According to r2SCAN+rVV10, Cu_Ge in GeS2Sb2Te2 in R3m, no. 160 (substitution level 1/4) has a calculated largest energy gap near the Fermi level of 0.223 eV and a calculated energy gap between occupied and unoccupied states of 0.000 eV.
According to MACE-MPA-0 (machine-learned potential), Ba4Zn3CdO4Se4 in Pm has a mean atomic volume of 23.7 Å³ per atom.